DFT results

| crystal | space group | method | electronic density of states near the Fermi level (within about 0.2 eV) [states/eV per atom] | average band velocity magnitude at E_F [10⁵ m/s] | intraband plasma frequency ω_p (isotropic average) [eV] | in-plane Drude plasma frequency [eV] | unscreened plasma frequency along c [eV] | directionally averaged resistivity–mean free path product [10⁻¹⁶ Ω m²] |
|---|---|---|---|---|---|---|---|---|
| AlCu | P63/mmc | r2SCAN | 0.230 | 7.956 | 6.128 | 5.986 | 6.404 | 12.83 |